Computed values

AgAuZnSiSe4 [I-4]; MN15; theoretical smallest direct gap 2.394 eV
Zn₃Ga₂Se₆ [R3], (101̄0) in-plane biaxial strain of -1%; HSE; theoretical smallest direct gap 2.250 eV